Formula & Symmetry & Case & Method & Quadrupole coupling eQVzz/h of ⁶⁹Ga [MHz] & Net spin on the atom (in its Voronoi cell) [electrons] \\
\hline
wurtzite GaN & P63mc & F on N's site next to Mn on Ga's site, charge +2, spin 2, about Cs symmetry, nucleus: Ga with 4 N at 1.93 to 1.98 Å, 3.13 Å from the atom with the most spin, mean of 2 alike & PBEsol on HSE06 geometries & 13.0 & 0.005 \\